Calculated properties

tungsten titanium nitride WTiN2 [P-3m1], (11-20) face, 8.6 Å thin film
functional: RPBE
vacuum work function: 3.36 eV

rock-salt TaC [Fm-3m], (110) surface, 15.7 Å film
functional: r2SCAN+rVV10
vacuum work function: 4.14 eV
expt.: TaC (Fm-3m): work function = 3.93 eV (298 K)

TiNbCN [C2/m], (010) surface, 4.6 Å film
functional: DFT (r2SCAN)
vacuum work function: 3.74 eV

W2MoSi6 [C222], (001) surface, 13.2 Å film
functional: DFT (LDA)
vacuum work function: 4.48 eV

ordered Ta0.5Nb0.5C (11-20) [P-6m2], 4.5 Å thin film
functional: DFT (PBE)
vacuum work function: 3.44 eV

intermetallic PdZnAl, (110) film, ~8 Å thick, outermost Zn replaced by Ga
functional: DFT (PBEsol)
vacuum work function: 4.49 eV

intermetallic Nb2WMo2 (010) [Fmm2], 4.6 Å thin film
functional: DFT (PBE)
vacuum work function: 4.47 eV

B20 RuGe (001), 7.2 Å thin film
functional: BLYP
vacuum work function: 4.31 eV